Simulation summary

HISS gives KMnSbI6(11-20) (P312, No. 149) (11.3-Å-thick slab) an E_vac − E_CBM of 3.85 eV.
MS0 predicts that the (001) surface of LiCaAs (Pnma) (7.8 Å film) has an E_vac − E_CBM of 1.67 eV.
HISS+SOC gives SrCuP(11-20) (P-6m2, No. 187) (10.1-Å-thick slab) (remark: doubtful: this k-mesh is coarse for a metal) an E_vac − E_CBM of 2.56 eV.
mBEEF gives a (001)-oriented film of CaMgF4 (thickness: approx. 8 Å, indexing: ordered cell, substitution: Br for outermost F) an E_vac − E_CBM of 2.39 eV.
HISS gives a two-dimensional structure of ScSb5Se6Te3 (Cm, No. 8) (2L) (remark: doubtful) an E_vac − E_CBM of 3.70 eV.
DFT-PBEsol gives Cs2GeI4(100) (I4/mmm, No. 139) (8.7-Å-thick slab) an E_vac − E_CBM of 3.72 eV.
DFT-r2SCAN predicts that Hg2InSe(110) (C2/m, No. 12) (7.8-Å-thick slab) has an E_vac − E_CBM of 4.02 eV.
DFT-r2SCAN predicts that Se substituting for S (3-fold site) in a sheet of Sc2S3 (1 in 21) has an E_vac − E_CBM of 4.98 eV.
N12 predicts that KNOF2(100) (Pnma, No. 62) (13.8-Å-thick slab) has an E_vac − E_CBM of 3.79 eV.
DFT-r2SCAN gives AlBAs2(11-20) (R3m, No. 160) (3.7-Å-thick slab) an E_vac − E_CBM of 4.29 eV.
DFT-PBEsol gives SrCaNF(11-20) (R3m, No. 160) (10.8-Å-thick slab) an E_vac − E_CBM of 1.75 eV.
DFT-r2SCAN predicts that BaCaCdPAs(100) (Cmc2_1, No. 36) (4.4-Å-thick slab) has an E_vac − E_CBM of 1.56 eV.